At the r²SCAN+rVV10 level, PhSH adsorbed on Si(100)-(2×1), with one OH and one H on each dimer, and every OH on the same side of the row (coverage 0.85 per nm², intact) (remark: not checked against measurements) shows an adsorption energy (negative if bound) of -0.64 eV.

At the rev-vdW-DF2//r²SCAN+rVV10 level, WF6 adsorbed on amorphous SiO2 with 4.1 OH per nm² (coverage 0.69 per nm², intact) (remark: the same calculation in r2SCAN+rVV10 missed its lab check; one small patch, and a learned potential made the glass; the surface is metastable, as it has a lower form; at best metastable, as a reacted form is lower in r2SCAN+rVV10) shows an adsorption energy (negative if bound) of -0.44 eV.

According to rev-vdW-DF2//r²SCAN+rVV10, GeH₄/a-Al₂O₃ (7.2 F nm⁻²) (coverage 0.90 per nm², intact) (remark: not checked against measurements; one small patch, and a learned potential made the glass; the surface is metastable, as it has a lower form) has an adsorption energy (negative if bound) of -0.42 eV.

According to ωB97M-V//r²SCAN+rVV10, aniline adsorbed on hydroxylated monoclinic HfO2(-111), with 2.3 terminal OH, 2.3 bridging OH and 2.3 H2O per nm² (coverage 0.76 per nm², intact) (remark: not checked against measurements) has an adsorption energy (negative if bound) of -1.39 eV.